DFT results

| compound | space group | case | theory | remark | result |
|---|---|---|---|---|---|
| c-Si | - | substitutional scandium dopant, M_tot = 0 μ_B at q = +1, M_tot = 1 μ_B at q = 0, metastable state at q = +1 | HISS | from an extrapolated curve; such values missed their lab check | relaxation energy (charge +1, from the geometry of charge 0) 0.25 eV; Huang Rhys factor (charge +1, from the geometry of charge 0) 18 |
| monoclinic HfO2 | - | interstitial cobalt atom, spin state with total moment 0 μB for defect charge -1 and 1 μB for defect charge -2 | HISS | a lower electronic state was found; one charge is never the lowest (negative U); such values missed their lab check | relaxation energy (charge -1, from the geometry of charge -2) 3.08 eV |
| alpha-Al2O3 | R-3c | chromium replacing aluminum, spin state with total moment 4 μB for defect charge -1 and 5 μB for defect charge -2 | DD-r2SCAN | such values missed their lab check | relaxation energy (charge -1, from the geometry of charge -2) 1.86 eV; Huang Rhys factor (charge -1, from the geometry of charge -2) 41; effective phonon energy (charge -1, along the -1/-2 configuration coordinate) 39 meV; relaxation energy (charge -2, from the geometry of charge -1) 1.82 eV; Huang Rhys factor (charge -2, from the geometry of charge -1) 49; effective phonon energy (charge -2, along the -1/-2 configuration coordinate) 32 meV |
| InGaZnO4 | P2/m | complex of hafnium replacing indium and a vacant oxygen site, ordered cation arrangement, In site coordinated by 6 O (mean bond 2.19 Å), O site coordinated by 1 Ga + 3 In (mean bond 2.15 Å), magnetization 1 μB in the +2 charge state and 0 μB in the +1 charge state, metastable geometry in the +1 charge state | HSE06 | one charge is never the lowest (negative U); the pair isn't bound at some charges; from an extrapolated curve; such values missed their lab check | relaxation energy (charge +1, from the geometry of charge +2) 0.81 eV; Huang Rhys factor (charge +1, from the geometry of charge +2) 33 |